| Formula | Symmetry | System | Method | Calculated band gap of the band structure used (negative for band overlap) [eV] |
|---|---|---|---|---|
| KLiS | P4/nmm | temperature: 300, doping: 19 | r2SCAN's bands with HSE06's correction to the gap (without spin-orbit coupling) | 4.15 |
| zinc-blende ZnS | F-43m | temperature: 900, doping: 20 | r2SCAN's bands with HSE06's correction to the gap (without spin-orbit coupling) | 3.28 |